Calculated properties

Calculations on RbFeB₃O₆ (P1̄) with PBE+U yield a largest local magnetic moment (spin contribution) of 3.740 Bohr magnetons.